Computed values

Cr2TaNbSe8 (Pm, #6) by GGA-PBE (remark: doubtful: it includes the strain energy of another functional's geometry) => energy of mixing from CrTaSe4 and CrNbSe4 in the Pmn21 structure 0.612 meV/atom